DFT results

Within r2SCAN meta-GGA, trigonal In$_3$CuY$_2$ [P3m1] is found to have a cell volume per atom of 23.8 Å³ per atom.
triclinic RuCuLaBaO$_6$ [P1] was studied in r2SCAN meta-GGA, where its cell volume per atom equals 12.7 Å³ per atom.
Within r2SCAN+rVV10, cubic Bi$_{12}$Ni$_4$Ca [Im$\bar{3}$] is found to have a cell volume per atom of 26.1 Å³ per atom.
Within r2SCAN+U, orthorhombic MnCa$_3$O$_4$ [Cmmm] is found to have a cell volume per atom of 13.0 Å³ per atom.
monoclinic La$_2$Si [C2/m] was studied in r2SCAN meta-GGA, where its cell volume per atom equals 30.4 Å³ per atom.
rhombohedral AcFrPo$_2$ [R$\bar{3}$m] was studied in r2SCAN+rVV10, where its cell volume per atom equals 49.2 Å³ per atom.
Within r2SCAN+U+rVV10, orthorhombic ZnNi$_2$O$_5$ [Pmmn] is found to have a cell volume per atom of 13.8 Å³ per atom.
Within r2SCAN meta-GGA, cubic InPt$_4$Ba [F$\bar{4}$3m] is found to have a cell volume per atom of 19.7 Å³ per atom.
LaCeAg2O2Te2 [P4mm] was studied in r2SCAN meta-GGA, where its cell volume per atom equals 22.2 Å³ per atom.
Within r2SCAN meta-GGA, monoclinic PdCaSr [P2$_1$/c] is found to have a cell volume per atom of 31.8 Å³ per atom.
tetragonal Zn$_3$Zr$_2$Mg [P4/mmm] was studied in r2SCAN meta-GGA, where its cell volume per atom equals 18.0 Å³ per atom.
trigonal TmPbCsBr$_6$ [P312] was studied in r2SCAN+rVV10, where its cell volume per atom equals 41.1 Å³ per atom.
monoclinic Cd$_2$Fr$_2$S$_3$ [C2/m] was studied in r2SCAN+rVV10, where its cell volume per atom equals 31.7 Å³ per atom.
Within r2SCAN meta-GGA, Mg5Al [P-62m] is found to have a cell volume per atom of 21.3 Å³ per atom.
monoclinic CeBaK$_2$O$_4$ [P2/m] was studied in r2SCAN meta-GGA, where its cell volume per atom equals 18.8 Å³ per atom.
Within r2SCAN meta-GGA, trigonal Rh$_2$MgCaGe$_2$ [P$\bar{3}$m1] is found to have a cell volume per atom of 18.2 Å³ per atom.
Ru2RhPt [Pmma] was studied in r2SCAN meta-GGA, where its cell volume per atom equals 14.0 Å³ per atom.
Within r2SCAN meta-GGA, Na3O(OH) [Ima2] is found to have a cell volume per atom of 13.8 Å³ per atom.
Within r2SCAN+rVV10, monoclinic HfU$_2$Tl$_2$Se$_6$ [C2/m] is found to have a cell volume per atom of 30.4 Å³ per atom.
Within r2SCAN+rVV10, rhombohedral Ga$_2$LaKI$_6$ [R3] is found to have a cell volume per atom of 43.1 Å³ per atom.
monoclinic HgSbI [C2/m] was studied in r2SCAN+rVV10, where its cell volume per atom equals 35.2 Å³ per atom.
CsNa3Pa4O12 [Im-3] was studied in r2SCAN meta-GGA, where its cell volume per atom equals 15.3 Å³ per atom.
orthorhombic MgCaRaP$_2$ [Cmc2$_1$] was studied in r2SCAN+rVV10, where its cell volume per atom equals 27.1 Å³ per atom.
Within r2SCAN+rVV10, orthorhombic AgCs$_2$At$_5$ [Fmmm] is found to have a cell volume per atom of 48.9 Å³ per atom.